At the HISS level, a film, in (11-20) orientation, of SrCuAs (~8 Å thick, indexed on the ordered crystal's axes, outermost As replaced by P) shows a calculated E_g of 1.16 eV.
According to PBEsol, a film, in (010) orientation, of Ba2InPbP (~10 Å thick, indexed on the ordered crystal's axes, outermost In replaced by Al) has a calculated E_g of 0.22 eV.
At the PBEsol+DMFT level, the (001) surface of CrAsSe (P213) (12.1 Å film) shows a calculated E_g of 0.35 eV.
According to BEEF-vdW, the Ca3Ag2Ge4(0 1 0) surface (C2/m) (thickness t = 4.4 Å) has a calculated E_g of 0.00 eV.
According to HSEsol, the Zr4NbPd3(1 1 0) surface (P4/mmm) (thickness t = 7.2 Å) has a calculated E_g of 0.00 eV.
According to HSE06, the MgHg2S3(1 0 0) surface (Cmc2_1) (thickness t = 12.3 Å) has a calculated E_g of 2.34 eV.
According to HSE06, Hf2IrAl8 (P4/mmm) has a calculated E_g of 0.00 eV.
According to LDA+SOC, tin monoarsenide (SnAs) (I4mm) has a calculated E_g of 0.00 eV.
At the HSE06 level, SrCuSb (P4/nmm) shows a calculated E_g of 0.00 eV.
At the optB88-vdW level, the Sr4RhAg(0 1 0) surface (C2/c) (thickness t = 14.4 Å) shows a calculated E_g of 0.00 eV.
According to HSE06, the (0 0 1) surface plane of yttrium pentaphosphide (YP5) (P2_1/m) (thickness t = 15.5 Å) has a calculated E_g of 0.00 eV.
According to LDA, TiNi3Zn2 (P4/mmm) has a calculated E_g of 0.00 eV.
According to HSE12, the Sr2Ca2Bi2S(1 0 0) surface (I4/mmm) (thickness t = 7.8 Å) has a calculated E_g of 0.00 eV.
At the vdW-DF3-opt1 level, the Cu2SiSe3(1 0 0) surface (Cmc2_1) (thickness t = 11.5 Å) shows a calculated E_g of 1.01 eV.
According to HSE06, the Si5C3(11-20) surface (P3m1) (thickness t = 4.8 Å) (remark: doubtful) has a calculated E_g of 0.20 eV.
At the HSE06 level, the Cs2HfCl4Br2(1 0 0) surface (C2/m) (thickness t = 19.1 Å) shows a calculated E_g of 5.04 eV.
According to HSEsol, a film, in (11-20) orientation, of SrNiSi2 (~10 Å thick, indexed on the ordered crystal's axes, outermost Ni replaced by Ir) has a calculated E_g of 0.00 eV.
According to HSE06, the Mg2LaY2(0 0 1) surface (Cmcm) (thickness t = 8.2 Å) has a calculated E_g of 0.00 eV.
According to HSE06, LuBiO4 (C2/c) has a calculated E_g of 2.28 eV.
At the HSE06 level, TiRu5Al4 (P4/mmm) shows a calculated E_g of 0.00 eV.
According to LDA, Ru2Ta2C3 (P-1) has a calculated E_g of 0.00 eV.
According to HSE06, the Pd6CuAl2(0 0 1) surface (Fmmm) (thickness t = 12.1 Å) has a calculated E_g of 0.00 eV.
According to HSE06, NbMoWPt2Si6 (Cm) has a calculated E_g of 0.00 eV.
According to HSE06, the (001) surface of NiBi2O6 (P42/mnm) (19.5 Å film) has a calculated E_g of 0.00 eV.